Simulation summary

r2SCAN+rVV10 run on MgV2O2F8 (C2/m, No. 12), freestanding sheet, 3L finished: cleavage energy = 0.17 J/m2
r2SCAN+D3(BJ) run on HfTiVSe6 (Cm, No. 8), freestanding sheet, 2L finished: cleavage energy = 0.42 J/m2
r2SCAN+D3(BJ) run on Sb6S4Te5 (C2/m, No. 12), freestanding sheet, 2L finished: cleavage energy = 0.31 J/m2
r2SCAN+rVV10 run on Sn3CuO4 (Amm2, No. 38), freestanding sheet, layer count 1 finished: cleavage energy = 0.39 J/m2
PET-MAD-S 1.6+D3(BJ) (machine-learned potential) run on PoSbBr (P3m1, No. 156), freestanding sheet, 4L finished: cleavage energy = 0.50 J/m2
r2SCAN+D3(BJ) run on Hf2ZrSnS8 (C2/m, No. 12), freestanding sheet, layer count 1 finished: cleavage energy = 0.31 J/m2
HSE06+D3 run on InSb5Te9 (Cm, No. 8), freestanding sheet, layer count 1 finished: cleavage energy = 0.25 J/m2
MACE-MPA-0+D3(BJ) (machine-learned potential) run on LaI3 (Cmcm), sheet, 3 layers finished: cleavage energy = 0.26 J/m2